r2SCAN gives Ca3AsP in Ibca, No. 73 a density of 2.41 g/cm³, an energy above competing phases of 23 meV/atom and a cohesive energy of 3.83 eV/atom.
r²SCAN+U predicts that MnV3O6 in P1, No. 1 has a density of 4.91 g/cm³.
r2SCAN gives V5Mn2Zn3 in P4/mmm a density of 6.77 g/cm³, an energy above competing phases of 76 meV/atom, a cohesive energy of 3.49 eV/atom and a states at Fermi level of 0.40 per eV per atom.
r²SCAN+U gives CuBe3O4 in I-42m, No. 121 a density of 4.07 g/cm³ and an energy above competing phases of 169 meV/atom.
r²SCAN+U+rVV10 predicts that FeWCl5 in Ama2, No. 40 has a density of 3.82 g/cm³ and an energy above competing phases of 92 meV/atom.
r2SCAN predicts that CuGe2N3 in Cmc21 has a density of 6.19 g/cm³ and a cohesive energy of 4.36 eV/atom.
r²SCAN+rVV10 predicts that LaBi3O6 in C2, No. 5 has a density of 8.00 g/cm³, an energy above competing phases of 42 meV/atom and a cohesive energy of 4.83 eV/atom.
OFR2 predicts that MnFeCo2 in Pmm2, No. 25 has a density of 9.07 g/cm³ and a states at Fermi level of 1.10 per eV per atom.
r2SCAN gives InTi2Se4 in Fd-3m, No. 227 a density of 5.19 g/cm³, an energy above competing phases of 73 meV/atom, a cohesive energy of 4.22 eV/atom and a states at Fermi level of 0.31 per eV per atom.
optB88-vdW gives PbSn6GeS8 in R3 a density of 4.91 g/cm³ and an energy above competing phases of 43 meV/atom.
r2SCAN predicts that Co4Si3 in P21/m, No. 11 has a density of 7.27 g/cm³, an energy above competing phases of 49 meV/atom, a cohesive energy of 5.06 eV/atom and a states at Fermi level of 0.27 per eV per atom.
r2SCAN gives Sr3Y2P4 in Pnnm, No. 58 a density of 3.62 g/cm³, an energy above competing phases of 112 meV/atom and a cohesive energy of 4.44 eV/atom.